First-principles data

GaAl₃As₄ in I4̄2m by PBEsol → calculated smallest direct gap 1.359 eV [expt.: Ga0.25Al0.75As (alloy, F-43m): smallest direct gap 2.42 eV (300 K, Schottky barrier photoresponse)]
La4SnSeS2 in I-4m2 by HSE06 → volume 28.6 Å³ per atom
Sb3AlN3P in P3m1 by SevenNet-0 (machine-learned potential) (remark: doubtful: it relaxed to a cell whose proportions differ from the given one's by over 8%; without LO-TO splitting) → highest zone-center phonon frequency 563 cm⁻¹
MnCo₂Pt in P4/mmm by SevenNet-l3i5 (machine-learned potential) → lowest optical phonon at the zone centre (negative if imaginary) 49.30 cm⁻¹